Calculated properties

When the (100) facet of InGdO₃ (space group Pnma) (8.8 Å thin film) is calculated with DFT-PBEsol, the maximum local spin moment is 6.854 Bohr magnetons.